{"compound": "layer of adsorbed NO on Si-terminated TiSi(210) (lattice parameters b < c < a)", "system": "simulation cell of 0.97 nm² in the surface plane", "method": "rev-vdW-DF2", "remark": "not checked against measurements; the surface itself rearranges; at best metastable in rev-vdW-DF2", "mean adsorption energy per adsorbate (negative if bound) (12.3 per nm²) [eV]": -2.17}
{"compound": "NO adlayer on the Ru/Si-terminated RuSi(110) surface (CsCl structure)", "system": "simulation cell of 0.97 nm² in the surface plane", "method": "optB88-vdW//rev-vdW-DF2", "remark": "not checked against measurements; at best metastable in rev-vdW-DF2; a forced packing, past saturation", "mean adsorption energy per adsorbate (negative if bound) (16.5 per nm²) [eV]": -0.66}
{"compound": "an adlayer of cod on Cu(111)", "system": "0.9 nm² cell, cod: 1,5-cyclooctadiene", "method": "rev-vdW-DF2", "remark": "not checked against measurements", "mean adsorption energy per adsorbate (negative if bound) (1.1 per nm²) [eV]": -0.71, "mean adsorption energy per adsorbate (negative if bound) (2.2 per nm²) [eV]": -0.70}
{"compound": "adsorbed PF3 on the Ni-terminated (100) surface of δ-Ni2Si (axis setting b < a < c)", "system": "simulation cell of 1.05 nm² in the surface plane", "method": "RPBE//rev-vdW-DF2", "remark": "not checked against measurements", "mean adsorption energy per adsorbate (negative if bound) (1.0 per nm²) [eV]": -1.16, "mean adsorption energy per adsorbate (negative if bound) (1.9 per nm²) [eV]": -1.11, "mean adsorption energy per adsorbate (negative if bound) (2.9 per nm²) [eV]": -1.07, "mean adsorption energy per adsorbate (negative if bound) (3.8 per nm²) [eV]": -0.99, "mean adsorption energy per adsorbate (negative if bound) (4.8 per nm²) [eV]": -0.74, "mean adsorption energy per adsorbate (negative if bound) (5.7 per nm²) [eV]": -0.51}
{"compound": "NO adlayer on the Al/Ni-terminated NiAl(110) surface", "system": "simulation cell of 0.94 nm² in the surface plane", "method": "rev-vdW-DF2", "remark": "not checked against measurements; at best metastable in rev-vdW-DF2", "mean adsorption energy per adsorbate (negative if bound) (12.8 per nm²) [eV]": -1.54}
{"compound": "layer of C6H6 adsorbed on the silicon-terminated (10-11) face of hexagonal-phase MoSi2", "system": "simulation cell of 1.78 nm² in the surface plane", "method": "rev-vdW-DF2", "remark": "not checked against measurements", "mean adsorption energy per adsorbate (negative if bound) (0.6 per nm²) [eV]": -0.50, "mean adsorption energy per adsorbate (negative if bound) (1.1 per nm²) [eV]": -0.50, "mean adsorption energy per adsorbate (negative if bound) (1.7 per nm²) [eV]": -0.52, "mean adsorption energy per adsorbate (negative if bound) (2.2 per nm²) [eV]": -0.52, "mean adsorption energy per adsorbate (negative if bound) (2.8 per nm²) [eV]": -0.50, "mean adsorption energy per adsorbate (negative if bound) (3.4 per nm²) [eV]": -0.50}
{"compound": "adlayer of tmeda on Co(0001)", "system": "0.85 nm² cell, tmeda: tetramethylethylenediamine", "method": "optB88-vdW//rev-vdW-DF2", "remark": "not checked against measurements", "mean adsorption energy per adsorbate (negative if bound) (1.2 per nm²) [eV]": -1.58, "mean adsorption energy per adsorbate (negative if bound) (2.4 per nm²) [eV]": -1.25}
{"compound": "CH3* adlayer on C49-TiSi2(021) (Si termination, a < c < b)", "system": "simulation cell of 1.36 nm² in the surface plane", "method": "rev-vdW-DF2", "remark": "not checked against measurements", "mean adsorption energy per adsorbate (negative if bound) (0.7 per nm²) [eV]": -2.70, "mean adsorption energy per adsorbate (negative if bound) (3.7 per nm²) [eV]": -2.55, "mean adsorption energy per adsorbate (negative if bound) (5.2 per nm²) [eV]": -2.50, "mean adsorption energy per adsorbate (negative if bound) (7.4 per nm²) [eV]": -2.41, "mean adsorption energy per adsorbate (negative if bound) (8.8 per nm²) [eV]": -2.25}
{"compound": "AlF(ads) on Rh(211)", "system": "simulation cell of 1.07 nm² in the surface plane", "method": "r2SCAN+rVV10//rev-vdW-DF2", "remark": "not checked against measurements; lies above a mixture of thinner and denser layers in rev-vdW-DF2; the slab's lower magnetic state isn't used", "mean adsorption energy per adsorbate (negative if bound) (3.7 per nm²) [eV]": -4.53, "mean adsorption energy per adsorbate (negative if bound) (6.6 per nm²) [eV]": -4.60, "mean adsorption energy per adsorbate (negative if bound) (7.5 per nm²) [eV]": -4.51, "mean adsorption energy per adsorbate (negative if bound) (9.4 per nm²) [eV]": -4.46, "mean adsorption energy per adsorbate (negative if bound) (12.2 per nm²) [eV]": -4.33, "mean adsorption energy per adsorbate (negative if bound) (13.1 per nm²) [eV]": -4.24}
{"compound": "CH3(ads) on Ru(10-15)", "system": "simulation cell of 1.35 nm² in the surface plane", "method": "rev-vdW-DF2", "remark": "the surface itself rearranges; a forced packing, past saturation", "mean adsorption energy per adsorbate (negative if bound) (14.8 per nm²) [eV]": -1.36}
{"compound": "AlF(ads) on Ir(111)", "system": "simulation cell of 1.03 nm² in the surface plane", "method": "RPBE//rev-vdW-DF2", "remark": "not checked against measurements; lies above a mixture of thinner and denser layers in rev-vdW-DF2", "mean adsorption energy per adsorbate (negative if bound) (5.8 per nm²) [eV]": -3.12, "mean adsorption energy per adsorbate (negative if bound) (9.7 per nm²) [eV]": -2.99}
{"compound": "overlayer of CO on Si-terminated NbSi2(10-12)", "system": "simulation cell of 1.53 nm² in the surface plane", "method": "rev-vdW-DF2", "remark": "not checked against measurements", "mean adsorption energy per adsorbate (negative if bound) (9.8 per nm²) [eV]": -0.95, "mean adsorption energy per adsorbate (negative if bound) (11.7 per nm²) [eV]": -0.81}